DFT results

Crystal & Space group & System & Method & Remark & Result & lab value \\
\hline
NiSi2P3 & - & (010) film, about 11 Å thick (on the ordered crystal's own axes), with Sb for the outermost P & GGA-PBEsol & - & mean distance to the nearest neighbour 2.317 Å; height between the outermost atoms 10.88 Å; distance from a replaced site to the nearest atom of the rest of the film 2.585 Å & - \\
güggenite (Cu$_2$MgO$_3$) & - & (100) surface plane, 8.1 Å thick film & GGA-PBE & - & surface energy 0.69 J/m² & - \\
PdNiGe (palladium nickel germanide) & P4/nmm & (100) surface plane, 7.3 Å thick film & MACE-MPA-0 (machine-learned potential) & - & surface energy 1.36 J/m² & - \\
ordered Ga$_{0.6}$Al$_{0.4}$As & Cm & Bi incorporated on the As sublattice (site 4 of 5), on 1 of 15 sublattice sites & GGA-PBE & - & lattice constant a 7.101 Å; lattice constant b 4.101 Å; lattice constant c 16.89 Å; mean distance from the doped site to its 4 nearest neighbours 2.688 Å; change in volume per atom 2.224 % & - \\
(100) CrB-type CaSi surface & - & 9.0 Å thick film & DFT-LDA & doubtful: it includes the strain energy of another functional's geometry & surface energy 1.18 J/m² & - \\
zinc-blende CdSe & F$\bar{4}$3m & - & bond-order (force field) & - & highest zone-centre vibration of the computed cell 227.4 cm⁻¹ & - \\
(11$\bar{2}$0) ordered Sn$_{0.2}$Ge$_{0.8}$S$_{0.2}$Te$_{0.8}$ surface & R3m & 6.3 Å thick film & WC & - & calculated smallest direct gap 0.631 eV & - \\
CaFeSi2O6 & C2/c & N substituting for O (site 1 of 3), 8.33% N & GGA-PBEsol & - & lattice constant a 9.906 Å; lattice constant b 8.823 Å; lattice constant c 5.246 Å; mean distance from the doped site to its nearest neighbour 1.661 Å; change in volume per atom 0.213 % & - \\
MgO & - & (10-10) film, about 12 Å thick, with Ni for the outermost Mg & r²SCAN & - & work function 5.48 eV & - \\
(101) CuAl2-type Fe$_2$B surface & - & 6.4 Å thick film & r2SCAN+rVV10 & - & calculated band gap 0.00 eV & bulk Fe2B (I4/mcm): band gap = 0 eV (a metal, no gap) \\
AgAlS$_2$ (silver aluminum sulfide) & P3m1 & P incorporated on the S sublattice (6-fold site), doped with 12.5% phosphorus & GGA-PBEsol & - & lattice constant a 3.493 Å; lattice constant c 6.805 Å; mean distance from the doped site to its 6 nearest neighbours 2.475 Å; change in volume per atom 0.384 % & - \\
In$_2$MoO$_6$ (indium molybdenum oxide) & P4$_2$/mnm & - & PBEsol0 & - & calculated band gap 2.92 eV & - \\
B$_4$N$_3$P & Cm & - & GGA-PBE & - & bulk modulus 277 GPa & - \\
HfSn2S5Se & Cm & sheet, 2 layers & r2SCAN+D3(BJ) & - & calculated band gap 1.04 eV & - \\
Na$_3$SbO$_3$ & I$\bar{4}$3m & - & MACE-MPA-0+D3(BJ) (machine-learned potential) & - & formation energy -1.77 eV per atom & - \\
eta2-CuAl & C2/m & - & PET-OMAD-S (machine-learned potential) & - & formation energy -0.22 eV per atom & formation enthalpy = -9.8 kcal/mol (298 K) \\
PbCdTe2 & R-3m & (11-20) surface, 9.0 Å film & GGA-PBE & - & surface energy 0.15 J/m² & - \\
Al$_5$GaAs$_2$P$_4$ & Pm & - & PBE0 & - & calculated band gap 2.89 eV & - \\
(11$\bar{2}$0) CuPt-ordered InSb$_{0.5}$As$_{0.5}$ surface & - & 4.4 Å thick film & HSE & - & electron affinity 3.37 eV & - \\
(11$\bar{2}$0) ordered In$_{0.5}$Al$_{0.5}$P$_{0.5}$As$_{0.5}$ surface & R3m & 6.2 Å thick film & HSE06@PBE & - & calculated band gap 1.13 eV & - \\
ordered Ga$_{0.5}$Al$_{0.5}$N & Cm & neutral interstitial Cu atom, pure-element reservoirs, 36-atom supercell & PBE+D3(BJ) & doubtful: it includes the strain energy of another functional's geometry & formation energy 6.37 eV & - \\
WN (tungsten nitride) & P6$_3$mc & (10$\bar{1}$0) surface plane, 5.0 Å thick film & GGA-PBEsol & doubtful & density of states within about 0.4 eV of the Fermi level 0.796 states/eV per atom & - \\
(10$\bar{1}$0) Pb$_2$K$_2$Si$_2$O$_7$ surface & P$\bar{3}$ & 14.9 Å thick film & GGA-PBEsol & doubtful: it includes the strain energy of another functional's geometry & surface energy 0.49 J/m² & - \\
PtTe$_2$ (platinum telluride) & - & (10$\bar{1}$0)-oriented slab, thickness ~14 Å, Se replacing the outermost Te atoms & GGA-PBEsol & - & density of states within about 0.2 eV of the Fermi level 0.417 states/eV per atom & - \\
ordered CdTe$_{0.25}$S$_{0.25}$Se$_{0.5}$ & Pm & - & PET-OMat-S (machine-learned potential) & - & energy of mixing from Cd2SSe and Cd2TeSe in the R3m structure 9.098 meV/atom & - \\
Ga$_2$Te$_3$ (gallium telluride) & Cc & (010) surface plane, 19.3 Å thick film & GGA-PBE & - & calculated band gap 0.59 eV & bulk Ga2Te3 (sphalerite type, F-43m): band gap = 1.1 eV \\
intermetallic BaMg$_2$Bi$_2$ & P$\bar{3}$m1 & - & GGA-PBEsol & - & calculated widest gap near the Fermi level 0.577 eV; calculated gap between filled and empty levels 0.577 eV & - \\
ordered Na$_{0.5}$Li$_{0.5}$Ta$_{0.5}$Nb$_{0.5}$O$_3$ & R3 & - & MACE-MPA-0 (machine-learned potential) & - & volume 11.8 Å³ per atom & - \\
ordered MoS$_{0.25}$Se$_{1.75}$ & P3m1 & neutral Se on the Mo site (site 1 of 4), pure-element reservoirs, 36-atom supercell & DFT-LDA & doubtful: it includes the strain energy of another functional's geometry & formation energy 5.03 eV & - \\
ordered CdTe$_{0.75}$Se$_{0.25}$ & P6$_3$mc & - & bond-order (force field) & - & volume 32.3 Å³ per atom & - \\
(110) MoGeSi surface & I4mm & 9.3 Å thick film & GGA-PBE & - & work function 4.24 eV & - \\
PtS$_2$ (platinum sulfide) & P$\bar{3}$m1 & two-dimensional structure, 2-layer & DFT-LDA & - & ionization potential 5.45 eV & - \\